Computed values

We ran r2SCAN+rVV10 on SiMe3(NMe2) adsorbed on bare tetragonal SrTiO3(001), SrO-ended (non-dissociative adsorption, θ = 0.83 nm⁻²) (remark: the real surface's reconstruction is left out) and found that its shortest bond from adsorbate N to surface Sr is 2.83 Å, its largest change in Si-N bond length on adsorption is 0.027 Å, its largest change in C-N bond length on adsorption is 0.018 Å and its largest change in Si-C bond length on adsorption is -0.012 Å.